First-principles data

Within r2SCAN shifted to the HSE06 gap, orthorhombic AgTaO3 (Cmcm) is found to have a na(589 nm) of 2.38, a refractive index nb at 589 nm of 2.39 and a refractive index for 589 nm light polarised parallel to the c-axis of 2.38.
Within DFT (r2SCAN), AgPb(CO3)2 (C2/c, no. 15) is found to have a site-averaged Ag spin moment (incl. induced contributions) of 0.90 μ_B.
the thallium magnesium bromide Tl2Mg3Br8 (C2/m, no. 12) was studied in r2SCAN shifted to the HSE06 gap + SOC, where its zero-frequency electronic refractive index equals 1.91, its ε_inf equals 3.66, its n(589 nm) equals 1.97, its birefringence Δn at long wavelengths equals 0.083, its Δn(589 nm) equals 0.098 and its constringence equals 22.
the barium cadmium platinum oxide Ba3CdPtO6 (R-3c, no. 167) was studied in hybrid DFT (HSE06), where its calculated bandgap energy equals 3.8 eV.
Within r2SCAN+rVV10, AgHgSBr (Pmma, no. 51) is found to have an average QTAIM atomic volume of Ag of 21.8 Å^3, an average QTAIM atomic volume of Hg of 23.8 Å^3, an average QTAIM atomic volume of S of 24.7 Å^3 and an average QTAIM atomic volume of Br of 33.8 Å^3.
RbBrCl6 (C2/m, no. 12) was studied in r2SCAN + SOC, where its energy separation of the spin-split valence bands equals 0.00 meV, its k-linear spin-splitting coefficient of the valence band equals 0.00 eV Å, its conduction-band spin splitting equals 0.00 meV and its conduction-band spin-splitting constant α equals 0.00 eV Å.
intermetallic BaSrPdZn (R3m, no. 160) was studied in r2SCAN+rVV10, where its density of states at the Fermi energy equals 0.52 per eV per atom.
Within DFT (r2SCAN), Sr6CaHf(BO3)6 (R-3, no. 148) is found to have a me* (∥ ab) of 1.0 m_e and an electron effective mass me* along the c direction of 1.3 m_e.
Within r2SCAN+U, the thallium neptunium fluoride Tl2NpF6 (Cmcm, no. 63) is found to have a dNN(Np–F) of 2.22 Å and a dNN(Tl–F) of 2.85 Å.
Within DFT (r2SCAN), KSiF6 (R-3m, no. 166) is found to have a calculated band gap Eg of the nonmetallic spin channel of 9.62 eV.
Experiment gives TlI (Cmcm) a bulk modulus of 17.1 GPa. Within r2SCAN+rVV10, TlI (Cmcm) is found to have a B0 of 19 GPa.
the copper gold fluoride CuAu2F8 (P-1, no. 2) was studied in r2SCAN+rVV10, where its dE_g/dP equals -49.2 meV/GPa, its calculated bandgap volume deformation potential αV equals 1.81 eV, its calculated logarithmic volume derivative of the minimum direct bandgap equals 1.91 eV, its fractional change in magnetic moment per fractional change in volume equals 0.11 and its bulk modulus B equals 36.9 GPa.
intermetallic NbMnRuAl (F-43m, no. 216) was studied in DFT (r2SCAN), where its density of states at the Fermi energy equals 0.48 per eV per atom.
the strontium copper nickel fluoride SrCuNi2F8 (Cmmm, no. 65) was studied in r2SCAN+U, where its ratio of bulk to shear moduli (K/G) equals 3.04, its speed of longitudinal sound waves equals 5.20 km/s, its transverse acoustic velocity equals 2.49 km/s, its average acoustic velocity equals 2.80 km/s, its Debye temperature equals 353 K and its κ_min equals 1.0 W/m·K.
the titanium tantalum boride Ti2TaB6 (P6/mmm, no. 191) was studied in DFT (r2SCAN), where its elastic stiffness constant C11 equals 667 GPa, its elastic stiffness constant C12 equals 92.6 GPa, its elastic stiffness constant C13 equals 135 GPa, its elastic stiffness constant C33 equals 482 GPa and its elastic stiffness constant C44 equals 266 GPa.
Within DFT (r2SCAN), W2Pd3Pt (Pmm2) is found to have a W 5d partial density of states at the Fermi level per eV per W atom of 0.87, a Pd 4d partial density of states at the Fermi level per eV per Pd atom of 0.27 and a Pt 5d partial density of states at the Fermi level per eV per Pt atom of 0.31.
Within DFT (r2SCAN), intermetallic SrCa2Ag2Al7 (R-3m, no. 166) is found to have an elastic stiffness constant C11 of 125 GPa, an elastic stiffness constant C12 of 35.3 GPa, an elastic stiffness constant C13 of 37.0 GPa, an elastic stiffness constant C33 of 141 GPa, an elastic stiffness constant C44 of 47.0 GPa and an elastic stiffness constant C14 of -3.3 GPa.
Ta3Mo(PO4)6 (R3, no. 146) was studied in hybrid DFT (HSE06), where its calculated bandgap energy equals 2.5 eV.
Within DFT (r2SCAN), CsUIrO6 (Imma) is found to have a magnitude of the Ir spin magnetic moment with spin-orbit coupling of 0.32 μ_B.
Within DFT (r2SCAN), NaVOF4 (P21/c, no. 14) is found to have a formation energy per atom of -3.0 eV per atom.
the lead titanium oxide Pb2TiO4 (Pnma, no. 62) was studied in r2SCAN + SOC, where its energy separation of the spin-split valence bands equals 0.00 meV, its k-linear spin-splitting coefficient of the valence band equals 0.00 eV Å, its conduction-band spin splitting equals 0.00 meV and its conduction-band spin-splitting constant α equals 0.00 eV Å.
Within DFT (r2SCAN), intermetallic CaNiAl3 (I4mm, no. 107) is found to have an abs. cross section per particle volume (small sphere in water, 400–700 nm) of 19 μm²/μm³ and an abs. cross section per particle volume (small sphere in water, 700–1350 nm) of 4.8 μm²/μm³.
Within hybrid DFT (HSE06), the silver magnesium scandium fluoride AgMgScF6 (P-31c, no. 163) is found to have a calculated bandgap energy of 5.2 eV.
Within DFT (r2SCAN), AgCoIO6 (C2, no. 5) is found to have a V/N of 12 Å^3/atom.